First-principles data

Within rev-vdW-DF2, ScNiSi (P-62m) is found to have a formation energy of -0.81 eV/atom.

SrLaPt2P2 (P-3m1) was studied in DFT (LDA), where its formation energy equals -1.30 eV/atom.